A Si atom (bonded to 3 O at 1.63 to 1.71 Å; 1.5 Å from the defect's centre; 1.1 Å into the amorphous SiO2 from the SiO2/HfO2 interface nearest the channel's upper face) at an O vacancy (charge 0; 0.6 Å into the amorphous SiO2 from the SiO2/HfO2 interface nearest the channel's upper face) in a stack of HfO2/SiO2 on Si(110) was studied in HSE06 ΔSCF (remark: atoms' shifts narrowly missed their lab check; one small model of the interface; the frozen core made Si's shifts 12% too large in test molecules), where its ΔBE (Si 2p, same atom, with defect minus without) equals -1.51 eV.

A Si atom (bonded to 4 O at 1.60 to 1.64 Å; 7.7 Å from the defect's centre; 4.8 Å into the amorphous SiO2 from the other interface) at interstitial H (charge +1; 1.3 Å into the amorphous SiO2 from the interface) in a stack of m-HfO2(001) on a-SiO2 was studied in HSE06 ΔSCF (remark: atoms' shifts narrowly missed their lab check; one small model of the interface; the frozen core made Si's shifts 12% too large in test molecules), where its ΔBE (Si 2p, same atom, with defect minus without) equals 0.17 eV.

Within r2SCAN ΔSCF on HSE06 geometries, a Si atom (bonded to 4 C at 1.88 to 1.91 Å; 4.2 Å from the defect's centre; 5.3 Å into the 4H-SiC from the interface) at interstitial H (charge +1; 1.9 Å into the 4H-SiC from the interface) in a stack of nitrided 4H-SiC(11-20)/SiO2 stack (remark: atoms' shifts narrowly missed their lab check; one small model of the interface; the frozen core made Si's shifts 12% too large in test molecules) is found to have a shift in the silicon 2p core-electron binding energy from its mean inside the pristine 4H-SiC of 0.44 eV.

Within PBEsol ΔSCF on HSE06 geometries, a Si atom (bonded to 1 H at 1.67 Å, 1 O at 1.70 Å, 2 Si at 2.31 to 2.32 Å and 1 Ge at 2.36 Å; bonded to the added H; 2.5 Å into the Si0.5Ge0.5 from the interface) at interstitial H (charge -1; 3.3 Å into the Si0.5Ge0.5 from the interface) in a stack of SiO2 on Si0.5Ge0.5(001) strained to Si (remark: atoms' shifts narrowly missed their lab check; one small model of the interface; the alloy is an ordered stand-in; the frozen core made Si's shifts 12% too large in test molecules) is found to have a ΔBE (Si 2p, same atom, with defect minus without) of -0.88 eV, a Si 2p core-level shift in the initial-state approximation, with respect to the same atom in the absence of the defect of -0.78 eV and a final-state term of ΔEB(Si 2p) relative to the same atom in the defect-free model of -0.10 eV.

Within HSE06 ΔSCF, a Si atom (bonded to 3 O at 1.62 to 1.64 Å and 1 Si at 2.41 Å; 1.2 Å from the defect's centre; 4.0 Å into the amorphous SiO2 from the interface) at an O vacancy (charge 0; 3.4 Å into the amorphous SiO2 from the interface) in a stack of SiO2/Si0.75Ge0.25(110) strained to Si (remark: atoms' shifts narrowly missed their lab check; one small model of the interface; the frozen core made Si's shifts 12% too large in test molecules) is found to have a ΔBE (Si 2p, same atom, with defect minus without) of -0.63 eV.

A Si atom (bonded to 4 O at 1.59 to 1.65 Å; 2.5 Å from the defect's centre; 2.6 Å into the amorphous SiO2 from the interface) at interstitial O (charge 0; 1.6 Å into the amorphous SiO2 from the interface) in a stack of a-SiO2 on a-InGaZnO4 was studied in HSE06 ΔSCF (remark: atoms' shifts narrowly missed their lab check; one small model of the interface; the frozen core made Si's shifts 12% too large in test molecules), where its silicon 2p binding energy minus its average over the interior of the amorphous SiO2 lacking the defect equals 0.17 eV.

Within HSE06 ΔSCF on r2SCAN geometries, a pair made of a S atom occupying a C lattice site and a Si monovacancy in 4H-CSi (4H polytype, charge -2, on the Si site with 4 C at 1.88 to 1.89 Å and the C site with 4 Si at 1.88 to 1.90 Å, atom: Si with 3 C at 1.84 to 1.87 Å and 1 S at 2.19 Å, 2.2 Å from the defect) (remark: such values missed their lab check; the frozen core may make Si's shifts 10 to 20% too large) is found to have a Si 2p core-level shift relative to the same site in the perfect crystal of -0.31 eV and a Si 2p core-level shift with respect to the site-averaged pristine bulk value of -0.29 eV.

A Si atom (bonded to 1 H at 1.49 Å and 3 Si at 2.31 to 2.33 Å; bonded to the added H; 2.1 Å into the Si from the interface) at a Si vacancy with added H (charge 0; spin moment 1 μB; 3.0 Å into the Si from the interface) in a stack of SiO2 on Si(001) (model 3) was studied in r2SCAN ΔSCF on HSE06 geometries (remark: atoms' shifts narrowly missed their lab check; one small model of the interface; the mean of any spin-split line; atoms move off their sites; the frozen core made Si's shifts 12% too large in test molecules), where its ΔBE(Si 2p) vs. the interior mean of defect-free Si equals -0.15 eV.

Within r2SCAN ΔSCF on HSE06 geometries, a Si atom (bonded to 1 F at 1.61 Å and 3 Si at 2.34 to 2.40 Å; bonded to the added F; 0.7 Å into the Si from the interface) at a Si dangling bond (backed by three Si) with added F (charge 0; 0.1 Å into the amorphous HfO2 from the interface) in a stack of HfO2 on (001)-oriented Si (remark: atoms' shifts narrowly missed their lab check; one small model of the interface; the frozen core made Si's shifts 12% too large in test molecules) is found to have a ΔBE (Si 2p, same atom, with defect minus without) of 1.08 eV.

Within HSE06 ΔSCF, a Si atom (bonded to 4 O at 1.57 to 1.68 Å; 2.8 Å from the defect's centre; 1.0 Å into the amorphous SiO2 from the interface) at an O vacancy with added F (charge +1; 0.4 Å into the orthorhombic Hf0.5Zr0.5O2 from the interface) in a stack of orthorhombic-phase (100) Hf0.5Zr0.5O2 on top of a-SiO2 (remark: atoms' shifts narrowly missed their lab check; one small model of the interface; the alloy is an ordered stand-in; the frozen core made Si's shifts 12% too large in test molecules) is found to have a silicon 2p binding energy minus its average over the interior of the amorphous SiO2 lacking the defect of 0.46 eV.

A Si atom (bonded to 2 N at 1.79 to 1.82 Å, 1 Si at 2.33 Å and 1 Ga at 2.40 Å; 1.1 Å from the defect's centre; 1.6 Å into the amorphous Si3N4 from the interface at the metal face (0001) of Al0.25Ga0.75N) at an N vacancy (charge -1; 1.2 Å into the amorphous Si3N4 from the interface at the metal face (0001) of Al0.25Ga0.75N) in a stack of Si3N4/Al0.25Ga0.75N system (polar Al0.25Ga0.75N orientations) was studied in r2SCAN ΔSCF on HSE06 geometries (remark: atoms' shifts narrowly missed their lab check; one small model of the interface; the frozen core made Si's shifts 12% too large in test molecules), where its silicon 2p binding energy minus its average over the interior of the amorphous Si3N4 lacking the defect equals -2.15 eV.

Within PBEsol ΔSCF on HSE06 geometries, a Si atom (bonded to 1 O at 1.64 Å, 1 S at 2.03 Å and 2 Ge at 2.43 to 2.44 Å; bonded to the added S; at the Si0.75Ge0.25/SiO2 interface at the channel's lower face) at a Si dangling bond (backed by two Ge and one O) with added S (charge -1; 0.9 Å into the amorphous SiO2 from the Si0.75Ge0.25/SiO2 interface at the channel's lower face) in a stack of HfO2/SiO2 on Si0.75Ge0.25(001) strained to Si (remark: atoms' shifts narrowly missed their lab check; one small model of the interface; the alloy is an ordered stand-in; the frozen core made Si's shifts 12% too large in test molecules) is found to have a Si 2p binding energy minus its average over interior sites of the Si0.75Ge0.25 without the defect of 0.65 eV, a Si 2p core-level shift in the initial-state approximation, relative to the average for atoms inside the Si0.75Ge0.25 in the absence of the defect of 0.21 eV and a core-hole relaxation part of the Si 2p chemical shift with respect to the mean line inside the defect-free Si0.75Ge0.25 of 0.44 eV.

Within r2SCAN ΔSCF on HSE06 geometries, a Si atom (bonded to 3 O at 1.62 to 1.64 Å and 1 Si at 2.39 Å; 1.7 Å from the defect's centre; 4.3 Å into the amorphous SiO2 from the interface at the N face (000-1) of GaN) at an O vacancy (charge 0; 2.7 Å into the amorphous SiO2 from the interface at the N face (000-1) of GaN) in a stack of SiO2/GaN system (polar GaN orientations) (remark: atoms' shifts narrowly missed their lab check; one small model of the interface; the frozen core made Si's shifts 12% too large in test molecules) is found to have a ΔBE (Si 2p, same atom, with defect minus without) of -0.66 eV.